{"compound": "Y₆Ni₂Ru", "space_group": "Immm, orthorhombic", "method": "r2SCAN", "imaginary part of the interband dielectric function at 0.5 eV": 68, "imaginary part of the interband dielectric function at 0.75 eV": 39, "imaginary part of the interband dielectric function at 1 eV": 26, "imaginary part of the interband dielectric function at 1.25 eV": 23, "imaginary part of the interband dielectric function at 1.5 eV": 26, "imaginary part of the interband dielectric function at 2 eV": 21}
{"compound": "Hf₆RuAl₂", "space_group": "P-62m, hexagonal", "method": "r2SCAN", "imaginary part of the interband dielectric function at 0.5 eV": 68, "imaginary part of the interband dielectric function at 0.75 eV": 42, "imaginary part of the interband dielectric function at 1 eV": 30, "imaginary part of the interband dielectric function at 1.25 eV": 25, "imaginary part of the interband dielectric function at 1.5 eV": 22, "imaginary part of the interband dielectric function at 2 eV": 16}
{"compound": "CaHfAs₂", "space_group": "R-3m, rhombohedral", "method": "r2SCAN", "imaginary part of the interband dielectric function at 0.5 eV": 2.0, "imaginary part of the interband dielectric function at 0.75 eV": 0.38, "imaginary part of the interband dielectric function at 1 eV": 1.0, "imaginary part of the interband dielectric function at 1.25 eV": 16, "imaginary part of the interband dielectric function at 1.5 eV": 20, "imaginary part of the interband dielectric function at 2 eV": 17}
{"compound": "Hf₄C₂SbS", "space_group": "P-6m2, hexagonal", "method": "r2SCAN", "imaginary part of the interband dielectric function at 3 eV": 11, "imaginary part of the interband dielectric function at 5 eV": 9.6}
{"compound": "Sr₅Ag₂Sn", "space_group": "I4/mcm, tetragonal", "method": "r2SCAN", "imaginary part of the interband dielectric function at 3 eV": 5.9, "imaginary part of the interband dielectric function at 5 eV": 2.8}
{"compound": "Y₆SbAs₂S₃", "space_group": "C2/m, monoclinic", "method": "r2SCAN", "imaginary part of the interband dielectric function at 0.5 eV": 31, "imaginary part of the interband dielectric function at 0.75 eV": 7.5, "imaginary part of the interband dielectric function at 1 eV": 3.4, "imaginary part of the interband dielectric function at 1.25 eV": 1.9, "imaginary part of the interband dielectric function at 1.5 eV": 1.7, "imaginary part of the interband dielectric function at 2 eV": 3.0}
{"compound": "Cu₃ScTe₄", "space_group": "P-43m, cubic", "method": "r2SCAN+rVV10", "imaginary part of the interband dielectric function at 3 eV": 10, "imaginary part of the interband dielectric function at 5 eV": 5.9}
{"compound": "BaPt₆B₄", "space_group": "P-3m1, trigonal", "method": "r2SCAN", "imaginary part of the interband dielectric function at 0.5 eV": 15, "imaginary part of the interband dielectric function at 0.75 eV": 7.0, "imaginary part of the interband dielectric function at 1 eV": 7.9, "imaginary part of the interband dielectric function at 1.25 eV": 9.9, "imaginary part of the interband dielectric function at 1.5 eV": 14, "imaginary part of the interband dielectric function at 2 eV": 20}
{"compound": "Hg2SeS", "space_group": "P-4m2", "method": "r2SCAN+rVV10", "imaginary part of the interband dielectric function at 0.5 eV": 4.5, "imaginary part of the interband dielectric function at 0.75 eV": 4.2, "imaginary part of the interband dielectric function at 1 eV": 3.9, "imaginary part of the interband dielectric function at 1.25 eV": 3.9, "imaginary part of the interband dielectric function at 1.5 eV": 3.9, "imaginary part of the interband dielectric function at 2 eV": 4.6}
{"compound": "Ag6TeS2", "space_group": "C2/m", "method": "r2SCAN+rVV10", "imaginary part of the interband dielectric function at 3 eV": 7.2, "imaginary part of the interband dielectric function at 5 eV": 5.6}
{"compound": "CaMgPd₂", "space_group": "P4/mmm, tetragonal", "method": "r2SCAN", "imaginary part of the interband dielectric function at 0.5 eV": 63, "imaginary part of the interband dielectric function at 0.75 eV": 70, "imaginary part of the interband dielectric function at 1 eV": 45, "imaginary part of the interband dielectric function at 1.25 eV": 19, "imaginary part of the interband dielectric function at 1.5 eV": 11, "imaginary part of the interband dielectric function at 2 eV": 8.3}
{"compound": "YTi4N6", "space_group": "Cmcm", "method": "r2SCAN", "imaginary part of the interband dielectric function at 3 eV": 12, "imaginary part of the interband dielectric function at 5 eV": 9.4}
{"compound": "Mg₃Ag₄", "space_group": "I4/mmm, tetragonal", "method": "r2SCAN", "imaginary part of the interband dielectric function at 0.5 eV": 78, "imaginary part of the interband dielectric function at 0.75 eV": 24, "imaginary part of the interband dielectric function at 1 eV": 9.8, "imaginary part of the interband dielectric function at 1.25 eV": 5.5, "imaginary part of the interband dielectric function at 1.5 eV": 4.2, "imaginary part of the interband dielectric function at 2 eV": 12}
{"compound": "La₃Rh₂Sn₄", "space_group": "C2/m, monoclinic", "method": "r2SCAN", "imaginary part of the interband dielectric function at 3 eV": 12, "imaginary part of the interband dielectric function at 5 eV": 8.4}
{"compound": "YMg₃Ag", "space_group": "P2₁/m, monoclinic", "method": "r2SCAN", "imaginary part of the interband dielectric function at 3 eV": 8.6, "imaginary part of the interband dielectric function at 5 eV": 2.5}
{"compound": "Ag₂Au₃Zn₃", "space_group": "Immm, orthorhombic", "method": "r2SCAN", "imaginary part of the interband dielectric function at 0.5 eV": 101, "imaginary part of the interband dielectric function at 0.75 eV": 35, "imaginary part of the interband dielectric function at 1 eV": 19, "imaginary part of the interband dielectric function at 1.25 eV": 9.4, "imaginary part of the interband dielectric function at 1.5 eV": 6.2, "imaginary part of the interband dielectric function at 2 eV": 7.6}